ωB97M(2)//PBE0-D3(BJ) gives the gas-phase reaction [WMe5]2 → 2 WMe5 (remark: not checked against measurements; far from the other functionals) a dissociation enthalpy (T = 298 K) of 77.2 kJ mol⁻¹.
r2SCAN-D4//PBE0-D3(BJ) gives the gas-phase reaction [AlMe2Br]2 → 2 AlMe2Br a dissociation enthalpy (T = 298 K) of 122.0 kJ mol⁻¹.